Computed values

C20H20S2 (P-1) by HISS → calculated direct gap Eg,dir 3.632 eV
Sc3InGa2Al4P10 (No. 5) by PET-MAD-S 1.6 (machine-learned potential) → bulk modulus B 75 GPa
TaMo3 (No. 71) by vdW-DF3-opt1 → electronic density of states near the Fermi level (within about 0.2 eV) 0.482 states/eV per atom, avg. Fermi velocity vF 7.424 10⁵ m/s
CoCu2 (No. 164), under biaxial strain of +1.5% in the (0001) plane by DFT (PBEsol) → a 2.515 Å, lattice parameter c 6.147 Å, density 9.174 g/cm3, average nearest-neighbor distance ⟨dNN⟩ 2.502 Å, d_min(Cu–first shell) 2.502 Å, longest Cu–neighbour distance in the first coordination sphere 2.529 Å
GeC (germanium carbide) (No. 194), uniaxially strained by -1.2% along [0001] by GFN1-xTB (tight binding) (remark: doubtful: it relaxed to a cell whose proportions differ from the given one's by over 8%) → energy relative to the unstrained structure 0.094 meV/atom, axial stress under uniaxial loading (tensile positive) -0.124 GPa
ZnCu2O3 (No. 65) by r2SCAN meta-GGA → electronic density of states near the Fermi level (within about 0.2 eV) 0.351 states/eV per atom
Ba5AuZn4 (No. 123), uniaxially strained by +0.75% along [100] by HSE06 hybrid DFT → electronic density of states near the Fermi level (within about 0.2 eV) 0.807 states/eV per atom, energy relative to the unstrained structure 0.285 meV/atom, axial stress under uniaxial loading (tensile positive) 0.257 GPa
NiGe2 (nickel digermanide) (No. 64), under biaxial strain of +1% in the (010) plane by MACE-MPA-0 (machine-learned potential) → volume per atom 15.6 Å^3/atom
C6H3I2NSe3 (No. 2), uniaxially strained by +3% along [010] by r²SCAN+D3(BJ) → volume per atom 18.4 Å^3/atom
gray arsenic by PET-OMat-S+D3(BJ) (machine-learned potential) → lowest zone-center optical phonon frequency (negative if imaginary) 171.0 cm-1
HfFe4Zr (No. 216), uniaxially strained by +2% along [001] by DFT (PBEsol) → electronic density of states near the Fermi level (within about 0.2 eV) 0.857 states/eV per atom, spin polarization near the Fermi level -15.20 %, max. atomic spin moment ms 1.710 μ_B, MCA energy (positive for easy-axis anisotropy) 0.011 meV/atom, magnetocrystalline anisotropy energy per unit volume (positive values favor an easy axis) 0.131 MJ/m³, mL (most magnetic element) 0.049 μ_B
GeSc2Se4, two-dimensional crystal by HSE06 hybrid DFT → calculated direct gap Eg,dir 1.216 eV
Zn4Cd6SeSTe8 (P1), -0.5% biaxial strain in the (001) plane by mBJ → calculated direct gap Eg,dir 1.857 eV
Cu2CoS3 (Pmmn) by HSE06 hybrid DFT → electronic density of states near the Fermi level (within about 0.4 eV) 0.248 states/eV per atom
LaPtInO6 (No. 149) by optB88-vdW → enthalpy of formation -1.71 eV/atom
lanthanum zirconium oxide pyrochlore, under biaxial strain of +1.2% in the (111) plane by RS-DDH → calculated direct gap Eg,dir 6.175 eV